Cs2VOF5(100) surface in I4mm, no. 107, 6.2-Å-thick slab | DFT (r2SCAN) | calculated bandgap: 3.37 eV
TaPd2Au in Fmmm, no. 69 | DFT-PBEsol | calculated bandgap: 0.00 eV
ordered Hf0.5Ti0.5Pd2O6 in C2/m, no. 12 | evGW@r²SCAN | calculated bandgap: 2.37 eV
BaVAsO6(11-20) surface in P312, no. 149, 5.0-Å-thick slab | HISS | calculated bandgap: 5.60 eV
V2MnRu3 in P4/mmm, (101) surface, 5.7 Å film | DFT-PBEsol (remark: not the ground state; doubtful) | calculated bandgap: 0.00 eV
Ta2Nb, (10-10) film, roughly 12 Å in thickness, corresponding to a {211} face of the cubic parent | SCAN+rVV10 | calculated bandgap: 0.00 eV
alpha-LiN3(010) surface, 9.9-Å-thick slab | hybrid DFT (HSE06) | calculated bandgap: 5.26 eV
Mo2GaC MAX phase in P63/mmc, (10-10) surface, 5.3 Å film | HISS | calculated bandgap: 0.00 eV; vs experimental value: bulk Mo2GaC (MAX phase, P63/mmc): band gap 0 eV (a metal, no gap)
Ba2Au2Sn(100) surface in Immm, no. 71, 4.8-Å-thick slab | DFT (r2SCAN) | calculated bandgap: 0.18 eV
Zr4ZnIn(100) surface in C2/m, no. 12, 14.6-Å-thick slab | hybrid DFT (HSE06) | calculated bandgap: 0.00 eV
ordered Cd0.2Hg0.8Se0.4S0.6 in C2, no. 5 | BEEF-vdW | calculated bandgap: 0.00 eV
Ba2TiS3Se in Immm, (010) surface, 9.8 Å film | hybrid DFT (HSE06) | calculated bandgap: 1.26 eV